DFT results

chrisstanleyite (Ag2Pd3Se4) by HSE → net magnetic moment 0.00 μB/atom
Bi3O11Ti3 (space group P2/c, #13) by r²SCAN → net magnetic moment 0.00 μB/atom